crystal	system	functional	remark	core-level Cu 2p3/2 binding energy (from the Fermi level, calibrated to one measured line) [eV]	core-level Cu 2p3/2 binding-energy shift (relative to the substrate's own line) [eV]
clean Cu(110)	surface Cu atom (bonded to 11 Cu, and to Al of the adsorbate; 1.1 Å below the adsorbate-free surface's top heavy atom) beside the adsorbed product of the step AlMe3 → AlMe2* + Me*, θ = 0.93 nm⁻²	RPBE ΔSCF on r2SCAN+rVV10 geometries	its lab check passed, but had no case like this; the product may have lower forms	932.97	0.16